Simulation summary

cubic MgTiAgTl (F4̄3m), on the lattice of MgHfAgTl
functional: DFT (PBEsol)
DOS(EF): 0.816 states/eV per atom
⟨vF⟩: 2.213 10⁵ m/s
spin polarisation in the vicinity of the Fermi level: 56.08 %
max. atomic spin moment ms: 0.357 μ_B

monoclinic InGa₂Al₃N₆ (Cm), +1.5% uniaxial strain along [100]
functional: DFT (PBEsol)
CBM effective mass: 0.23 m0